DFT results

With LDA, we obtain for LiNbO3 in C2/m (-1.6% uniaxial strain along [010]) an average electron effective mass of 1.19 mₑ.

With mBJ, we obtain for ordered Sc0.5In0.5N in P3m1 an average electron effective mass of 0.29 mₑ.